{"compound": "cubic Na9PTe3", "space_group": "Pm-3m, no. 221", "method": "HSE06", "remark": "doubtful", "hole mass (harmonic mean over directions) [m_e]": 1.081}
{"compound": "tetragonal CdBaO2", "space_group": "P4/nmm, no. 129", "method": "PBEsol+D3(BJ)", "remark": "doubtful", "hole mass (harmonic mean over directions) [m_e]": 1.043}
{"compound": "tetragonal PtS", "system": "-1.5% biaxial strain in the (001) plane", "method": "r²SCAN", "hole mass (harmonic mean over directions) [m_e]": 0.399, "energy relative to the unstrained cell [meV/atom]": 4.638, "mean in-plane stress, positive in tension [GPa]": -2.621}
{"compound": "monoclinic AgScSrTe3", "space_group": "P2_1/m, no. 11", "method": "WC", "hole mass (harmonic mean over directions) [m_e]": 0.254}